Computed values

Within RPBE//rev-vdW-DF2, the CH3CH2C(O)CHCCHC* + O* → CH3CH2C(O)CHCCC* + OH* step on the (211) surface of Ir (remark: not checked against measurements) is found to have a ΔE of reaction with adsorbates at infinite separation of 0.29 eV.
TiCl4 adsorbed on a full inhibitor layer of butanethiol (bound by BuSH → C4H9S* + ½ H2; 5.7 per nm²) on bare Ru(0001) (1.57 nm² cell) was studied in optB88-vdW//r²SCAN+rVV10 (remark: not checked against measurements), where its molecular adsorption energy, E(surface + molecule) − E(surface) − E(molecule) equals -0.77 eV.
the midpoint of the slip by 1/6[11-2] on (111) in a random fcc Cu0.917Ga0.083 alloy (without segregation) was studied in PBEsol on r²SCAN geometries (remark: not checked against measurements), where its γ_GSF equals 158 mJ/m².
Within r²SCAN+rVV10//rev-vdW-DF2, cyclo[CH2CH2CH2CHCH] on Si-terminated PtSi(011) (axes b < a < c) (remark: the same calculation in rev-vdW-DF2 missed its lab check) is found to have an adsorbate binding energy (negative = attractive) of -2.18 eV and a formation energy (reference species: CH4(g), H2(g)) of 3.25 eV.
Within DFT-r2SCAN, monoclinic (P21/c) ZrO2 with La on 6.25% of the cation sites, compensating vacancies on 1.56% of the O sites and uncompensated vacancies on 1.56% of the O sites (stress-free, one quasi-random Zr30La2O62 cell) (remark: not checked against measurements) is found to have a total energy relative to the ferroelectric orthorhombic phase (Pca21) of -23.7 meV per formula unit.
Within HSE06 on r²SCAN geometries, an O atom (bonded to 1 Ga and 3 Zn at 1.87 to 2.12 Å) in a-InGaZnO4 obtained at a quenching rate of 270 K ps⁻¹ (defect-free, quenched sample 3) (remark: such values missed their lab check; a learned potential made the glass) is found to have a ¹⁷O C_Q of 2.10 MHz.
Within ωB97M-V//ωB97X-D3(BJ), gaseous Mg(NH2)(OiPr) (name: amido(isopropoxo)magnesium) (remark: not checked against measurements) is found to have a first vertical ionization energy of 8.90 eV, an ionization energy (adiabatic) of 8.63 eV, an adiabatic electron affinity EA_ad of 0.21 eV and a vertical photodetachment energy of the anion of 0.82 eV.
the reaction RuCp2* → Ru(cyclo[CCHCHCHCH])(Cp)* + H* on Ru/Si-terminated CsCl-type RuSi(110) was studied in RPBE//rev-vdW-DF2 (remark: this method puts whole depositions too far uphill), where its ΔE of reaction with adsorbates at infinite separation equals 0.08 eV.
A C atom (bonded to 3 H and In; one of 2 alike) of gaseous (3-dimethylaminopropyl)dimethylindium (InMe2(dmp)) (isolated molecule) was studied in RPBE ΔSCF on r²SCAN+rVV10 geometries (remark: its lab check passed, but lacked some of these elements), where its C 1s CEBE (vs. vacuum, calibrated to one measured line) equals 288.70 eV and its ΔBE(C 1s) vs. gas-phase CH4 (reference C bonded to 4 H) equals -2.14 eV.
the aqueous species BiCl2(H2O)6⁺ (dodecahedral, singlet) was studied in ωB97M-V/SMD//B3LYP-D4 with no outer waters, where its q_IAO(Bi) equals 1.58 e, its IAO atomic charge averaged over the Cl ligands equals -0.60 e, its IAO group charge averaged over the water ligands equals 0.10 e and its partial charge on the most positive H atom from intrinsic atomic orbital analysis equals 0.429 e.
The reaction O-H* + MoO2Cl2 → O-MoO2Cl* + HCl on hydroxylated m-ZrO2(-111) surface (4.5 bridging OH/nm²) (1.33 nm² cell, gas at 10 Pa) was studied in transition-state theory on ωB97M-V//r²SCAN+rVV10 (remark: r2SCAN+rVV10 missed its lab check on sticking probabilities; a higher saddle may lie on the way; includes a rearrangement of the surface; the saddle covers only part of the step), where its log10 of the site-normalized net reaction rate in s⁻¹ at 150 °C, with competing channels neglected equals 4.2, its log10 of the site-normalized net reaction rate in s⁻¹ at 250 °C, with competing channels neglected equals 4.2, its log10 of the site-normalized net reaction rate in s⁻¹ at 350 °C, with competing channels neglected equals 4.2 and its log10 of the site-normalized net reaction rate in s⁻¹ at 450 °C, with competing channels neglected equals 4.1.
Within ωB97M-V//r²SCAN+rVV10, Mo(NtBu)2(NMe2)2 adsorbed on amorphous SiO2 with 2.1 OSiMe3 and 2.1 OH per nm² (coverage 0.69 per nm², intact) (remark: not checked against measurements; one small patch, and a learned potential made the glass; the surface is metastable, as it has a lower form) is found to have an electronic adsorption energy ΔE_ads, exothermic negative of -1.16 eV.
Within scalar-relativistic Hartree-Fock, a free pair of neutral lithium and gold atoms (lowest electronic state found, relative to the separate atoms) (remark: not checked against measurements) is found to have an interaction energy ΔE_int at 0.125 Å of 9758.6 eV, an interaction energy ΔE_int at 0.15 Å of 6926.1 eV, an interaction energy ΔE_int at 0.2 Å of 3829.3 eV, an interaction energy ΔE_int at 0.25 Å of 2349.0 eV, an interaction energy ΔE_int at 0.3 Å of 1548.8 eV and an interaction energy ΔE_int at 0.35 Å of 1063.2 eV.
The initial uptake of HfCl4 after the inhibitor butylphosphonic acid (100 Pa; a layer with a one-molecule gap in each cell wherever it stays) on clean copper (111) versus OH-terminated amorphous SiO2 (4.1 OH/nm²) (precursor at 10 Pa) was studied in transition-state theory on r²SCAN+rVV10 (no better than guessing on published processes) (remark: this method missed its lab check on sticking probabilities; first steps on ideal surfaces, not a film's selectivity; one patch of a glass that a learned potential made; the slab has a lower form; this approach missed its lab check on selectivity; uptake on Cu(111) is rough; uptake on SiO2 may be too high), where its log10(R_Cu(111)/R_SiO2) for uptake at 150 °C equals -9.8, its log10(R_Cu(111)/R_SiO2) for uptake at 250 °C equals -8.8 and its log10(R_Cu(111)/R_SiO2) for uptake at 350 °C equals -8.1.
Within HSE06 on r²SCAN geometries, Si3Ge (P-4m2) with Sb on 3.12% of the Ge sites (3.8×10²⁰ cm⁻³) (ordered alloy, periodic array of neutral dopants, at the undoped r2SCAN lattice, no spin-orbit coupling) (remark: this method missed its lab check) is found to have a theoretical band gap change of the undoped host at the same electron concentration in a jellium background of -0.017 eV.
Ga2O3 (space group #12) (β-gallia-type structure, axes b < c < a, β = 104°, in biaxial tension in (001), equal strains in the plane, free along its normal) was studied in DFT-r2SCAN, where its relative volume change at 0.8% biaxial strain equals 1.1 %, its relative volume change at 2% biaxial strain equals 2.8 % and its relative volume change at 4% biaxial strain equals 5.8 %.
CH2CHCHCH2* → CH2CHCHCH* + H* on the Si-terminated tetragonal MoSi2(112) surface was studied in rev-vdW-DF2 (remark: not checked against measurements), where its ΔE of reaction with adsorbates at infinite separation equals 0.26 eV.
the aqueous conversion of [Ga(C3H2O4)(OH)(H2O)3] (octahedral, singlet, ligand bound by 2 carboxyl O) to [Ga(C3H2O4)(OH)(H2O)2] (trigonal bipyramidal, singlet, ligand bound by 2 carboxyl O) (balanced by liquid water; ligand, in any protonation state: malonate) was studied in ωB97M-V/SMD//B3LYP-D4 with no outer waters (remark: not checked against measurements), where its standard-state Gibbs free energy change (25 °C) equals 4.9 kJ/mol.
Within optB88-vdW//r²SCAN+rVV10, the reaction Ru(tmm)(CO)3 → Ru(tmm)(CO)2* + CO (Ru(tmm)(CO)3 = tricarbonyl(trimethylenemethane)ruthenium) at a full inhibitor layer of aniline (bound by aniline + OH* → C6H6N* + H2O; 2.7 per nm²), less one molecule per cell, on a-TiO2 slab with 4.1 surface OH per nm² (1.46 nm² cell) (remark: not checked against measurements; an unconfirmed saddle; one patch of a glass that a learned potential made) is found to have an ETS relative to the separated reactants of 0.56 eV, a transition-state energy relative to the adsorbed state of 1.47 eV and a change in transition-state energy due to the inhibitor (inhibited − uninhibited, most favorable site on each) of -0.16 eV.
Within rev-vdW-DF2 on r²SCAN+rVV10 geometries, the reaction In-O + HF → In-F + H-O of one molecule with one In-O bond in amorphous In2O3 (at one 2.14 Å bond picked as typical, with the attacked In bonded to 6 O, and the leaving O to 3 In at angles of 100° and 118° to the bond) (remark: the same calculation in r2SCAN+rVV10 missed its lab check on reaction energies; a learned potential made the glass; other bonds change too; the search is unsure in glasses with a metal; the molecule falls apart with no barrier; the attacked bond doesn't fully break) is found to have a ΔE_rxn (vs. free molecule + empty glass, negative = favourable) of 0.26 eV.
A Ga atom (with a share of the trapped electrons; neighbours O at 1.92, 1.93, 2.00 and 2.15 Å; nearest metal Ga at 2.44 Å; 1.85 Å from the defect) at an O vacancy (charge 0; the missing O was bonded to 3 Ga; nearest metals Ga at 1.5 Å, Ga at 1.8 Å, Ga at 2.1 Å, Ga at 3.2 Å and Ga at 3.5 Å) in amorphous In-Ga oxide (In:Ga = 1:5) was studied in r²SCAN ΔSCF (remark: not checked against measurements; a learned potential made the glass), where its Ga 2p chemical shift in binding energy, referenced to the average of all Ga sites in the defect-free film equals -0.60 eV.
the reaction Al(CH3)Cl* → AlCl* + CH3* on Ni(111) was studied in RPBE//rev-vdW-DF2, where its activation barrier relative to the adsorbed reactant equals 0.43 eV.
NH adsorbed at the bare (100) facet of TiN (coverage 0.86 per nm², intact) was studied in rev-vdW-DF2 (remark: the same calculation in r2SCAN+rVV10 missed its lab check; the program warned about an electronic state; a bond of the surface opens), where its electronic adsorption energy ΔE_ads, exothermic negative equals -3.96 eV.
Within r²SCAN on r²SCAN+rVV10 geometries, a free-standing (011) film of 12 cation layers cut from polar orthorhombic (Pca21) Hf0.5Zr0.5O2 (polar axis c, Hf and Zr in alternate planes, 1×2 cell, with 1 × (O²⁻ added on the positive face and O²⁻ taken off on the negative face) per 75 Å² cell) (remark: not checked against measurements) is found to have a surface energy γ (mean of both faces) of 1.6 J/m2, a ΔE vs. bulk monoclinic (P21/c) of 375.0 meV per cation, a relative energy of the parent bulk polymorph, referenced to bulk monoclinic P21/c of 54.6 meV per cation and a vacuum level difference between the polar faces (positive minus negative) of -0.01 eV.
Within r²SCAN+rVV10, the reaction Si-CH3 + HF → Si-F + CH4 of one molecule with one Si-CH3 bond in hydrogenated amorphous SiCN with 39 atomic percent hydrogen (simulated as Si36N22C28H54) (at one 1.87 Å bond picked as typical, with the attacked Si bonded to 1 H and 3 C, and the leaving C to 3 H and 1 Si at angles of 105°, 113° and 114° to the bond) (remark: not checked against measurements; the glass is a bond-switching model) is found to have an encounter complex energy relative to the infinitely separated molecule and glass of -0.60 eV.
An O atom (bonded to 1 In and 3 Zn; 3.30 Å from the defect) at an O vacancy holding one H (charge +1; as H on metal; the missing O was bonded to 1 In, 1 Ga and 1 Zn; nearest metals In at 1.8 Å, Zn at 2.5 Å, Ga at 2.6 Å, In at 3.2 Å and Zn at 3.4 Å) in amorphous 1:1:4 indium-gallium-zinc oxide was studied in DFT-r2SCAN (remark: not checked against measurements; a learned potential made the glass; without the cell's charged background, about 0.2 eV higher per unit of positive charge; with the core hole its sign may differ), where its initial-state O 1s binding energy relative to the average for oxygen in the defect-free film equals 0.49 eV and its defect-induced initial-state shift in the O 1s binding energy of the same atom equals 0.17 eV.
Within B2GP-PLYP-D3(BJ)//ωB97X-D3(BJ), the splitting of a free SiHBr2I molecule into neutral SiHBrI and Br fragments (remark: not checked against measurements) is found to have a bond dissociation energy at 0 K of 3.76 eV.
Within LAK, Heusler Pd2ZrAl (space group #225) (remark: not checked against measurements; the lattice has imaginary phonons at 295 K in one or more functionals) is found to have a ρ₀λ product (constant mean free path approximation) of 11.7 ×10⁻¹⁶ Ω m².
Within RPBE on rescaled rev-vdW-DF2 geometries, Ga_Ni in NiAl(110) (Al/Ni-terminated, site depth 0.2 Å) (Ga relaxes off the site) (remark: the same calculation in rev-vdW-DF2 missed its lab check on pure metals) is found to have a substitutional formation energy E_f (μ_Ga from gaseous GaH3 minus 3/2 H2, μ_Ni from ferromagnetic solid Ni) of -0.89 eV and a segregation energy E_seg with respect to the same type of site at a depth of 4.2 Å (negative if this site is favoured) of -1.59 eV.
Within DFT-r2SCAN, interstitial F in amorphous In-Zn oxide (In:Zn = 1:3) (charge -1, as a fluoride ion, with F bonded to In at 2.27 Å, Zn at 2.31 Å, Zn at 2.34 Å, In at 2.39 Å) (remark: a learned potential made the glass) is found to have a harmonic frequency of the defect's highest localized mode with the host clamped of 292 cm⁻¹ and a Bader partial charge on that fluorine of -0.82 e.
gaseous Co(dmap)2 (dmap: 1-dimethylamino-2-propoxo) was studied in PBE0-D3(BJ), where its Co-O bond length (central atom to ligand) equals 1.820 Å, its Co-N bond length (central atom to ligand) equals 1.969 Å, its IAO charge on the central Co equals 0.93 e and its Bader partial charge on the Co centre equals 1.05 e.
SiH(NMe2)3 adsorbed on bare α-Al2O3(0001) (coverage 0.73 per nm², intact) was studied in r²SCAN+rVV10, where its net Bader charge of the adsorbate equals 0.01 e and its ΔE_vac on adsorption equals -1.24 eV.